monoclinic Ca3Pb5Br16 (space group Cm); r2SCAN+rVV10; average Bader volume of Ca 13.8 Å³; average Bader volume of Pb 25.3 Å³; average Bader volume of Br 41.5 Å³
monoclinic NaCeSiS4 (space group P2_1/m); DFT (r2SCAN); conduction-band density-of-states effective mass 18 m_0; CB effective density of states at 300 K 1.9e+21 cm⁻³; energy of the next same-spin conduction band above the lowest conduction band 0.01 eV; density-of-states mass md* for holes 23 m_0; valence-band effective DOS at 300 K 2.8e+21 cm⁻³; separation of the two highest valence bands in the VBM spin channel 0.03 eV
rhombohedral NaInSe2 (space group R-3m); hybrid DFT (HSE06); calculated smallest valence-to-conduction band separation at the same k-point 2.11 eV; calculated band gap including spin-orbit coupling 1.80 eV
tetragonal LaRhPtSb2 (space group P4/nmm); DFT (r2SCAN); E_form -0.95 eV atom⁻¹
orthorhombic Y3ScPd4 (space group Pmmm); DFT (r2SCAN); number of electrons in occupied 4d states per Y atom 2.0; occupied Y 4d band center relative to the Fermi level -2.50 eV; number of electrons in occupied 3d states per Sc atom 1.7; occupied Sc 3d band center relative to the Fermi level -2.23 eV; number of electrons in occupied 4d states per Pd atom 9.3; occupied Pd 4d band center relative to the Fermi level -3.48 eV
tetragonal LaFe12 (space group I4/mmm); DFT (r2SCAN); number of electrons in occupied 5d states per La atom 2.7; occupied La 5d band center relative to the Fermi level -2.30 eV; number of electrons in occupied 4f states per La atom 0.2; occupied La 4f band center relative to the Fermi level -1.42 eV; number of electrons in occupied 3d states per Fe atom 6.7; occupied Fe 3d band center relative to the Fermi level -2.34 eV
CaTaIr (space group P4/nmm); DFT (r2SCAN); Re(ε) at 633 nm 8.8; imaginary part of the dielectric constant at a wavelength of 633 nm 12
ZrNb2Ru3 (space group P4/mmm); DFT (r2SCAN); electric field gradient (EFG) Vzz at zirconium nuclei -0.58 ×10²¹ V/m²; Zr-site field-gradient asymmetry parameter 0.00; absolute value of eQV_zz/h at the zirconium nucleus 2.47 MHz; highest nuclear quadrupole resonance frequency of zirconium 0.740 MHz; electric field gradient (EFG) Vzz at niobium nuclei -0.11 ×10²¹ V/m²; Nb-site field-gradient asymmetry parameter 0.00
orthorhombic BaNiAs2 (space group Cmcm); DFT (r2SCAN); R(450 nm) 38 %; R(550 nm) 42 %; R(633 nm) 48 %; R(650 nm) 49 %
tetragonal Ta2Pt9Cu (space group P4/mmm); DFT (r2SCAN); wavelength of the reflectance dip 630 nm; reflectance at the dip minimum 58 %
monoclinic Al2GeO4(OH)2 (space group C2/c); DFT (r2SCAN); absolute value of eQV_zz/h at the germanium nucleus 24.4 MHz; highest nuclear quadrupole resonance frequency of germanium 4.05 MHz; electric field gradient (EFG) Vzz at hydrogen nuclei 4.06 ×10²¹ V/m²; H-site field-gradient asymmetry parameter 0.07; absolute value of eQV_zz/h at the hydrogen nucleus 0.281 MHz; highest nuclear quadrupole resonance frequency of hydrogen 0.216 MHz
Ca2Ni6GeC (space group R-3m); DFT (r2SCAN); hyperbolic window width 0.00 eV; mean imaginary dielectric constant ε₂ due to interband transitions at wavelengths of 800 to 2500 nm 44
tetragonal Sc2MgIr4Ga (space group P4/mmm), Mössbauer hyperfine parameters of 193Ir; DFT (r2SCAN); chemical isomer shift of Ir relative to iridium metal -0.01 mm/s
Ti2NiPdAu2Al2 (space group P-4m2); DFT (r2SCAN); mean atomic volume 15.1 Å³ per atom
trigonal BaCd2SbAs (space group P3m1); hybrid DFT (HSE06); calculated smallest valence-to-conduction band separation at the same k-point 0.27 eV; calculated band gap including spin-orbit coupling 0.06 eV; calculated Eg^dir (with SOC) 0.06 eV
monoclinic Rb2MgU2Se6 (space group C2/m); r2SCAN+rVV10; absolute value of eQV_zz/h at the magnesium nucleus 1.14 MHz; highest nuclear quadrupole resonance frequency of magnesium 0.336 MHz